compound  symmetry  case  functional  remark  result
trigonal Ga$_5$Al$_3$Se$_4$S$_4$  P3m1, trigonal  substitutional P impurity at the S site (site 1 of 4), 1/12 substitution  HSE06+D3(BJ)  doubtful  total spin magnetic moment of the cell 1 μ_B
Sr8AuP5  I-4  Se substituting for P (site 2 of 2), 1 in 10  DFT-PBEsol  -  total spin magnetic moment of the cell 1 μ_B; maximum local spin moment 0.080 μ_B
rhombohedral MgZn$_2$WO$_6$  R3, rhombohedral  substitutional Cu impurity at the Zn site (3-fold site), 1/8 substitution  AM05  -  total spin magnetic moment of the cell 1 μ_B; maximum local spin moment 0.562 μ_B
β-yttrium pyrosilicate  -  substitutional Zn impurity at the Si site, 1/6 substitution  r²SCAN+D3(BJ)  -  total spin magnetic moment of the cell 2 μ_B; maximum local spin moment 0.465 μ_B
monoclinic Y$_2$VO$_5$  C2/c, monoclinic  substitutional Cr impurity at the vanadium site, 1/4 substitution  DFT-PBEsol  -  total spin magnetic moment of the cell 5 μ_B; maximum local spin moment 1.555 μ_B
monoclinic AsS$_2$  P2$_1$, monoclinic  substitutional Fe impurity at the S site (site 4 of 8), 1/16 substitution  rVV10  -  total spin magnetic moment of the cell 2 μ_B; maximum local spin moment 1.936 μ_B
Ca4BiTe2I  I4/mmm  Sn substituting for Bi, 1 in 4  DFT-PBEsol  doubtful  total spin magnetic moment of the cell 0.250 μ_B; maximum local spin moment 0.078 μ_B
wolframite indium tantalate  -  substitutional Ir impurity at the Ta site, 1/4 substitution  DFT-r2SCAN  -  total spin magnetic moment of the cell 2 μ_B
MgV2O4  I41/amd  Mn substituting for V, 1 in 8  DFT-HSE06  not the ground state  total spin magnetic moment of the cell 18 μ_B; maximum local spin moment 3.678 μ_B
triclinic K$_2$AuMnBr$_6$  P$\bar{1}$, triclinic  substitutional Pb impurity at the K site, 1/6 substitution  Hartree-Fock  -  total spin magnetic moment of the cell 13 μ_B
monoclinic CuAlSSe  Cc, monoclinic  substitutional Sn impurity at the Al site, 1/10 substitution  r²SCAN+rVV10  -  total spin magnetic moment of the cell 1 μ_B; maximum local spin moment 0.158 μ_B
β-nickel(II) oxalate  -  substitutional Cu impurity at the Ni site, 1/4 substitution  DFT-PBEsol  not the ground state; doubtful: two programs disagree under PBEsol  total spin magnetic moment of the cell 5 μ_B